Computed values

Compound & Symmetry & Method & Result \\
\hline
ZnTiSb$_2$O$_6$ & P1, no. 1 & DFT (r2SCAN) & conduction-band density-of-states effective mass 3.8 m_0; effective density of states in the conduction band at 300 K 1.9e+20 per cm³; energy offset of the second conduction band from the first 0.17 eV; effective mass (holes) 2.2 m_0; hole density-of-states effective mass 5.6 m_0; effective density of states in the valence band at 300 K 3.3e+20 per cm³ \\
NaScBr$_3$ & P-1, no. 2 & r²SCAN+rVV10 & conduction-band effective mass 14.00 m_0 \\
Ag$_3$GaSe$_3$ & P2$_1$/c, no. 14 & DFT (r2SCAN) & average Bader volume of Ag 21.6 Å3; average Bader volume of Ga 13.8 Å3; average Bader volume of Se 27.8 Å3 \\
Na$_4$TcO$_5$ & P-1, no. 2 & r²SCAN shifted to the HSE06 gap & long-wavelength index of refraction 2.18; ion-clamped dielectric constant 4.77; 589 nm refractive index 2.29; birefringence Δn at long wavelengths 0.212; refractive-index anisotropy at 589 nm 1.395; E$_{onset}$ (direct absorption, α = 1/μm) 1.89 eV \\
CoMn2Fe3(PO4)6 & P1 & r²SCAN+U & ΔE$_{hull}$ 60 meV atom⁻¹; ρ 3.51 g cm⁻³ \\
MgZn$_2$In & P4/mmm, no. 123 & DFT (r2SCAN) & average Bader volume of Mg 6.4 Å3; average Bader volume of Zn 20.6 Å3; average Bader volume of In 25.7 Å3 \\
NbTe$_2$I$_2$ & C2/m, no. 12 & r²SCAN+rVV10 & size of the I NMR quadrupolar coupling C$_Q$ 656 MHz; position of the highest-frequency peak in the iodine NQR spectrum 177 MHz \\
CoV$_3$S$_6$ & P6$_3$22, no. 182 & DFT (r2SCAN) & size of the S NMR quadrupolar coupling C$_Q$ 5.49 MHz; position of the highest-frequency peak in the sulfur NQR spectrum 3.03 MHz \\
UTl2Te3 & #12 & r²SCAN+rVV10 & theoretical bandgap energy 0.00 eV \\
K$_7$O$_2$Cl$_3$ & I4/mmm, no. 139 & r²SCAN+rVV10 & ab-plane effective electron mass 0.48 m_0; electron effective mass along the c axis 0.58 m_0 \\
RbTl2I3 & I4/mmm & r²SCAN+rVV10 & nearest-neighbour bond length d(Tl–I) 3.45 angstrom; nearest-neighbour bond length d(Rb–I) 3.53 angstrom \\
BaMg$_2$P$_2$ & P-3m1, no. 164 & r²SCAN+rVV10 & elastic modulus c$_{11}$ 106 GPa; elastic modulus c$_{12}$ 30.5 GPa; elastic modulus c$_{13}$ 30.0 GPa; elastic modulus c$_{33}$ 112 GPa; elastic modulus c$_{44}$ 47.7 GPa; elastic modulus c$_{14}$ 7.6 GPa \\
La$_3$Rh$_4$In$_2$ & C2/m, no. 12 & DFT (r2SCAN) & absorptive part of the interband relative permittivity at 0.5 eV 55; absorptive part of the interband relative permittivity at 0.75 eV 38; absorptive part of the interband relative permittivity at 1 eV 31; absorptive part of the interband relative permittivity at 1.25 eV 26; absorptive part of the interband relative permittivity at 1.5 eV 22; absorptive part of the interband relative permittivity at 2 eV 18 \\
Cs$_2$Cd$_3$Cl$_8$ & C2/m, no. 12 & r²SCAN+rVV10 & ΔE$_{hull}$ 50 meV atom⁻¹; cohesive energy E$_c$ 2.95 eV atom⁻¹; ρ 3.53 g cm⁻³ \\
Sr2Pt2Sn3 & C2/m & DFT (r2SCAN) & V$_{zz}$(Sr) -5.62 ×10²¹ V/m²; EFG asymmetry parameter η at the Sr site 0.74; size of the Sr NMR quadrupolar coupling C$_Q$ 41.5 MHz; position of the highest-frequency peak in the strontium NQR spectrum 6.59 MHz \\
Pd$_4$AgSe & P2$_1$/m, no. 11 & DFT (r2SCAN) & C$_{abs}$/V of a small sphere in water (400–700 nm) 18 μm²/μm³; C$_{abs}$/V of a small sphere in water (700–1350 nm) 4.8 μm²/μm³ \\